{"compound": "CoCp2 adsorbed on fluorinated monoclinic HfO2(001), with 7.6 bridging F per nm²", "system": "non-dissociative adsorption, θ = 0.95 nm⁻²", "method": "r2SCAN+rVV10", "remark": "one of several forms of this termination; the surface is metastable, as it has a lower form", "shortest bond from adsorbate C to surface Hf [Å]": 2.58, "largest change in Co-C bond length on adsorption [Å]": 0.048, "largest change in C-C bond length on adsorption [Å]": 0.032}